Computed values

cobalt aluminide (CoAl) (space group Pm-3m, cubic), constrained to the RuAl lattice; SevenNet-l3i5 (machine-learned potential) (remark: without LO-TO splitting); maximum zone-center phonon frequency (no LO-TO splitting): 210 cm-1